Within r²SCAN, C_O-Ge_Ga in beta-gallium oxide (C2/m) (charge 0, at a 3-fold site of O and a 4-fold site of Ga, C1 symmetry, local vibrational mode: the highest of 2, mainly a stretch of Ge-C) (remark: its lab check passed, but had no case like this) is found to have a harmonic wavenumber of 907 1/cm and a harmonic frequency with ¹³C substituted for ¹²C at the defect C atom of 875 1/cm.
Within r2SCAN-D4//ωB97X-D3(BJ), the gas-phase ligand-exchange reaction BBr3 + Al(CH3)2Cl → BBr2Cl + Al(CH3)2Br (remark: not checked against measurements) is found to have an enthalpy of the singlet transition state for step 1 of 2 relative to the separated reactants at 298 K of -19.3 kJ/mol.
Within r2SCAN+rVV10, the reaction O-AlMe(OiPr)* + NH3 → O-AlMe(NH2)* + iPrOH (co-reactant's ligand exchange; following O-H* + AlMe2(OiPr) → O-AlMe(OiPr)* + CH4; the grafted Al is bonded to one O and one OH of the surface) on SiO2(101) (α-cristobalite, 4.9 single silanols/nm²) (1.63 nm² cell) is found to have a saddle-point distance R(Al···N) of the bond formed in the reaction of 1.91 Å, a H-O distance at the transition state (a bond that the reaction forms, shorter of two) of 1.02 Å, a H-O distance at the transition state (a bond that the reaction forms, longer of two) of 1.14 Å, a TS bond length of the scissile N-H bond of 1.40 Å, a TS bond length of the scissile O-H bond of 1.51 Å and a TS bond length of the scissile Al-O bond of 1.85 Å.
The 11 O atoms (those within 4 Å of the defect) at an O vacancy (charge 0; the missing O was bonded to 3 In and 1 Zn; nearest metals In at 1.9 Å, Zn at 2.3 Å, In at 2.4 Å, In at 2.5 Å and Zn at 2.8 Å) in non-crystalline In–Ga–Zn oxide with [In]:[Ga]:[Zn] = 2:1:3 was studied in r²SCAN (remark: not checked against measurements; a learned potential made the glass; it may ionize in a larger cell), where its mean O 1s binding energy shift in the initial-state approximation, relative to the same atoms without the defect equals 0.13 eV.